Task: estimate the band alignment (HSE06, as a correction to r²SCAN+rVV10) result for ordered Mg0.75Zn0.25Te(110) surface in P-43m, cubic (against: water).
Answer: energy difference EC − E(H⁺/H₂) at pH 7 (HSE06, vacuum scale) 0.65 eV, OER driving force of photogenerated holes at pH 7 from HSE06 0.94 eV and minimum HSE06 band-edge margin of the lowest-energy surface for straddling the water redox potentials at neutral pH 0.65 eV

Task: estimate the DFT-r2SCAN result for As6Ca3Ni20 in Fm-3m, cubic.
Answer: magnetic moment per atom 0.00 μB/atom

Task: estimate the DFT-HSE06 result for LaBi7Fe6(BO3)14 in R-3.
Answer: magnetic moment per atom 0.00 μB/atom

Task: estimate the DFT-r2SCAN result for As5STh3 in P2_1/c, monoclinic.
Answer: magnetic moment per atom 0.00 μB/atom